Calculated properties

formula; symmetry; case; theory; remark; max. site magnetic moment [Bohr magnetons]; minimum local magnetic moment (negative if antiparallel to the largest) [Bohr magnetons]; summed site magnetic moments Σm_i per 2-atom cell [Bohr magnetons]
OsAl; Pm-3m; free-standing 0.21 nm thick (110) film, 1 atomic layer; DFT-r2SCAN; "the relaxation wasn't fully converged; magnetic here, unlike the bulk, perhaps spuriously"; 1.59; -0.04; 1.55